Simulation summary

When the reactant complex of the gas-phase abstraction Cu(P(CH3)3)Cp + O → Cu(P(CH2)(CH3)2)Cp + OH (triplet) is calculated with ωB97M-V//ωB97X-D3(BJ) (remark: not checked against measurements), the ΔH_298 with respect to the isolated reactants is -137.8 kJ mol⁻¹. We ran r2SCAN-D4//ωB97X-D3(BJ) on the reactant complex of the gas-phase ligand exchange Ni(CH2CHCH2)Cp + In(CH3)3 → Ni(CH3)Cp + In(CH2CHCH2)(CH3)2 (singlet) (remark: not checked against measurements) and found that its ΔH_298 with respect to the isolated reactants is -30.6 kJ mol⁻¹. When the reactant complex of the gas-phase protolysis Cu(acac)2 + (CH3)3CNH2 → Cu((CH3)3CNH)(acac) + Hacac (doublet; Hacac: acetylacetone (enol), acac: acetylacetonate) is calculated with PW6B95-D3(BJ)//ωB97X-D3(BJ) (remark: not checked against measurements), the ΔH_298 with respect to the isolated reactants is -50.7 kJ mol⁻¹. When the product complex of the gas-phase ligand exchange Rh(acac)(cod) + SiH3N(CH3)2 → Rh(N(CH3)2)(cod) + SiH3OC(CH3)(CHC(CH3)(O)) (singlet; acac: acetylacetonate, cod: 1,5-cyclooctadiene) is calculated with PBE0-D3(BJ)//ωB97X-D3(BJ) (remark: not checked against measurements), the ΔH_298 with respect to the isolated reactants is -36.4 kJ mol⁻¹. When the product complex of the gas-phase protolysis Rh(EtCp)(CO)2 + PH3 → Rh(PH2)(CO)2 + EtCpH (singlet; EtCpH: 1-ethylcyclopentadiene) is calculated with PBE0-D3(BJ)//ωB97X-D3(BJ) (remark: not checked against measurements), the ΔH_298 with respect to the isolated reactants is 28.4 kJ mol⁻¹. We ran r2SCAN-D4//ωB97X-D3(BJ) on the reactant-complex minimum on the gas-phase potential energy surface for the oxidative addition MoBr4 + CH3CH2I → Mo(C2H5)Br4I (triplet) (remark: not checked against measurements) and found that its ΔH_298 with respect to the isolated reactants is -23.7 kJ mol⁻¹. When the reactant complex of V(N(CH3)2)4 + CH3 → V(CH3NCH2)(N(CH3)2)3 + CH4 (gas-phase abstraction) (triplet) is calculated with r2SCAN-D4//ωB97X-D3(BJ) (remark: not checked against measurements), the ΔH_298 with respect to the isolated reactants is -4.4 kJ mol⁻¹. When the reactant complex of the gas-phase ligand exchange Cu(iPr-amd) + BCl3 → CuCl + BCl2N(C(CH3)(NCH(CH3)2))(CH(CH3)2) (singlet; iPr-amd: N,N'-diisopropylacetamidinate) is calculated with PW6B95-D3(BJ)//ωB97X-D3(BJ) (remark: not checked against measurements), the ΔH_298 with respect to the isolated reactants is -99.9 kJ mol⁻¹. When the reactant complex of the gas-phase abstraction Mo((CH3)3CN)2(N(CH3)2)2 + CH3 → Mo(CH3C(CH2)(CH3)N)((CH3)3CN)(N(CH3)2)2 + CH4 (doublet) is calculated with ωB97M-V//ωB97X-D3(BJ) (remark: not checked against measurements), the ΔH_298 with respect to the isolated reactants is -9.3 kJ mol⁻¹. We ran ωB97M-V//ωB97X-D3(BJ) on the reactant complex for gas-phase abstraction from Sn(CH3)4 by atomic oxygen to give Sn(CH2)(CH3)3 and OH (triplet) (remark: not checked against measurements) and found that its ΔH_298 with respect to the isolated reactants is -3.2 kJ mol⁻¹. When the product complex of the gas-phase ligand exchange Mo(CH2CHCH2)Cp(CO)2 + SiH2I2 → MoCpI(CO)2 + SiH2ICH2CHCH2 (singlet) is calculated with r2SCAN-D4//ωB97X-D3(BJ) (remark: not checked against measurements), the ΔH_298 with respect to the isolated reactants is -15.2 kJ mol⁻¹. We ran ωB97M-V//ωB97X-D3(BJ) on the reactant complex of the gas-phase reaction Hf(CH3)2Cp2 + Si(OH)(OSiH3)3 → Hf(CH3)2Cp(OH) + Si(OSiH3)3(cyclo[CHCHCHCHCH]) (singlet; second reactant: a molecular model of a lone silanol; surface modeled: silica) (remark: not checked against measurements) and found that its ΔH_298 with respect to the isolated reactants is -31.8 kJ mol⁻¹. When the reactant complex of the gas-phase oxidative addition Ru(acac)2(CO) + CH3CH2I → Ru(C2H5)(acac)2I(CO) (singlet; acac: acetylacetonate) is calculated with ωB97M-V//ωB97X-D3(BJ) (remark: not checked against measurements), the ΔH_298 with respect to the isolated reactants is -80.2 kJ mol⁻¹. We ran r2SCAN-D4//ωB97X-D3(BJ) on an intermediate of the gas-phase ligand exchange WBr5 + AlI3 → WBr4I + AlBrI2 (doublet, with both the old and the new bonds) (remark: not checked against measurements; strong spin-orbit coupling is left out) and found that its ΔH_298 with respect to the isolated reactants is -81.4 kJ mol⁻¹. We ran ωB97M-V//ωB97X-D3(BJ) on the reactant-complex minimum on the gas-phase potential energy surface for the oxidative addition IrCl3 + H2O → IrH(OH)Cl3 (triplet) (remark: not checked against measurements; strong spin-orbit coupling is left out) and found that its ΔH_298 with respect to the isolated reactants is -115.9 kJ mol⁻¹. When the reactant complex of the gas-phase oxidative addition Rh(C2H4)(acac) + HBr → RhH(C2H4)(acac)Br (singlet; acac: acetylacetonate) is calculated with PW6B95-D3(BJ)//ωB97X-D3(BJ) (remark: not checked against measurements), the ΔH_298 with respect to the isolated reactants is -71.1 kJ mol⁻¹.